Computed values

- Mo(110) with 3.6 Cl/nm² on the terrace, etch step *MoCl3 + *Cl → MoCl4(g) (the Mo is an adatom, and takes Cl from the terrace), surface unit cell of 1.12 nm²: r2SCAN+rVV10 (remark: the open-shell product is less sure) zero-point correction to the reaction energy (to the separated products) -0.03 eV
- gas-phase dissociation TaCl5(NCMe)⁺ → TaCl5⁺ + MeCN, NCMe: acetonitrile: ωB97M-V//ωB97X-D3(BJ) (remark: not checked against measurements) dissociation energy at 0 K 1.76 eV